Formula, Symmetry, System, Theory, Remark, Result
AlAs (aluminum arsenide), F-43m, "As primary knock-on atom (PKA), primary knock-on atom with 4 bonds to Al, given 29.7 eV of kinetic energy along [-0.2 -1 -0.57], 29° from head-on with a bonded neighbor, aimed 1.2 Å wide of the Al atom 2.1 Å ahead, one 144-atom simulation at 0 K", r²SCAN molecular dynamics, -, distance of the struck atom from its site (at 59.87 fs) 3.40 Å; distance of the struck atom from its site (at 88.84 fs) 4.03 Å; distance of the struck atom from its site (at 135.83 fs) 4.56 Å; distance of the struck atom from its site (at 201.09 fs) 5.25 Å; distance of the struck atom from its site (at 303.67 fs) 5.16 Å; distance of the struck atom from its site (at 452.09 fs) 4.82 Å
InGaAs2 (indium gallium arsenide), -, "As primary knock-on atom (PKA), single 11.9 eV PKA trajectory in CuAu-ordered zinc blende, 144-atom cell, T = 0 K, struck atom bonded to 2 Ga and 2 In, kick [0.53 -1 -0.79] at 57° from the nearest bond, line passing 1.5 Å from the In atom 4.7 Å ahead", r²SCAN molecular dynamics, -, distance of the struck atom from its site (at 7.09 fs) 0.39 Å; distance of the struck atom from its site (at 9.17 fs) 0.50 Å; distance of the struck atom from its site (at 13.43 fs) 0.72 Å; distance of the struck atom from its site (at 17.82 fs) 0.95 Å; distance of the struck atom from its site (at 27.02 fs) 1.39 Å; distance of the struck atom from its site (at 41.72 fs) 2.06 Å
GaSb (gallium antimonide), F-43m, "Ga primary knock-on atom (PKA), primary knock-on atom with 4 bonds to Sb, given 15.7 eV of kinetic energy along [-1 -0.72 0.65], 11° from head-on with a bonded neighbor, aimed 0.5 Å wide of the Sb atom 2.6 Å ahead, one 144-atom simulation at 0 K", r²SCAN molecular dynamics, the pseudopotentials are a few % off in the closest collision, distance of the struck atom from its site (at 651.74 fs) 1.86 Å